Simulation summary

crystal	symmetry	functional	remark	ΔH_mix relative to YbPtSb (F-43m) and YbAgSb (F-43m) [meV per atom]
cubic Yb4AgPt3Sb4	P-43m	optB86b-vdW	doubtful: it includes the strain energy of another functional's geometry	4.242
Yb2AgPtSb2	P-4m2	HSE06	-	6.309